First-principles data

Q: What does LDA give for a freestanding sheet of SeTeW (remark: doubtful)?
A: The ionization energy is 5.74 eV.

Q: What does PBE+D4 give for ordered InSe₀.₅S₀.₅ in P6̄m2?
A: The lowest ω_opt(Γ) (< 0 if imaginary) is 21.42 1/cm.